Calculated properties

Task: estimate the SOGGA result for substitutional lead on the indium site (Pb_In) in WIr2In (P4/mmm, No. 123) (1 out of 8).
Answer: density of states within about 0.4 eV of the Fermi level 0.467 states/eV per atom